DFT results

| Formula | Symmetry | Case | Method | Remark | Result | observed |
|---|---|---|---|---|---|---|
| Na2NiTiO4 | P2/m | - | r2SCAN meta-GGA | - | net magnetic moment μ 0.0 μB per atom | - |
| CsInBr4 | Pnma | - | r²SCAN+rVV10 | - | ΔEf -1.4 eV atom⁻¹ | - |
| InSi2P | Pmm2 | - | r²SCAN+rVV10 | - | V/N 23 Å³/atom | - |
| PbPtS | P213 | temperature: 600, bands: hse06, carriers: holes, doping: 19 | perturbation theory (r²SCAN) | - | ε_inf specified in the AMSET settings 31.7 | - |
| GeSe | Cmcm | - | HSE06 with spin-orbit coupling | - | calculated Eg 0.3 eV | GeSe (orthorhombic, Pnma): band gap = 1.16 eV |
| CrTe | R-3m | - | r2SCAN meta-GGA | - | net magnetic moment μ 2.0 μB per atom | CrTe (B8_1 (NiAs type), P63/mmc): saturation moment per atom = 1.23 μB (given as 2S) |
| TlTbF4 | P3m1 | - | r2SCAN meta-GGA | - | V/N 17 Å³/atom | - |
| Sn3O4 | P21/c | - | r²SCAN+rVV10 | - | B0 42 GPa | - |
| V2Be5B4 | Fmmm | - | DFT (PBEsol) | - | ΔEf -0.2 eV atom⁻¹ | - |
| CaPd4As2 | P42/mnm | - | r2SCAN meta-GGA | - | minimum over directions of the phonon-limited resistivity ρ at room temperature (r2SCAN, with SOC correction if any) 32.69 μΩ cm | - |
| Tl2S | P-3m1 | - | HSE06+D3 | - | calculated density 8.43 g/cm³; ΔE vs. competing phases 19 meV atom⁻¹ | Tl2S (R-3): density = 8.39 g/cm³ (298 K) |
| SbAsTe3 | C2/m | temperature: 300 | Boltzmann equation in r²SCAN+rVV10 | - | average κL at room temperature (BTE, r2SCAN) 1.16 W m-1 K-1; r2SCAN BTE phonon thermal conductivity κph in the direction of poorest heat conduction at room temperature 0.63 W m-1 K-1; anisotropy factor κ_lat(max)/κ_lat(min) at room temperature from the BTE with the r2SCAN meta-GGA 2.87; r2SCAN Boltzmann-equation mean phonon linewidth relative to frequency at room temperature 3.54 %; off-diagonal share of the lattice thermal conductivity at room temperature from r2SCAN Boltzmann transport 12.08 % | - |
| AlRhO3 | C2/m | - | r2SCAN meta-GGA | - | calculated density 5.60 g/cm³; ΔE vs. competing phases 91 meV atom⁻¹; energy of cohesion 5.54 eV atom⁻¹ | - |
| NaN3 | C2/m | - | r²SCAN+rVV10 | - | V/N 13 Å³/atom | - |
| RbBaBi(10-11) surface | P-62m | - | r2SCAN meta-GGA | - | E_surf 0.3 J m⁻² | - |
| TiNiPt2 | P4/mmm | wavelength: 633, thickness: 10 | r²SCAN, for the best-conducting or the mean polarisation | above a zero of ε1 at 0.33 eV that is too damped to count | energy of the first plasmon for the polarisation of highest conductivity or averaged over polarisations 22.12 eV | - |